Computed values

At the PBEsol level, In3AgSn [Cm] shows an average of the 6 shortest interatomic distances from the Ag site of 2.916 angstrom. At the PBEsol level, monoclinic NiAgSe2S2 [P2/m] shows an average of the 6 shortest interatomic distances from the Ag site of 2.638 angstrom. At the PBEsol level, CoAgTe4 [P21/c] shows an average of the 6 shortest interatomic distances from the Ag site of 2.845 angstrom. At the PBEsol level, monoclinic AgInW2O8 (silver indium tungstate) [P2] shows an average of the 6 shortest interatomic distances from the Ag site of 2.338 angstrom.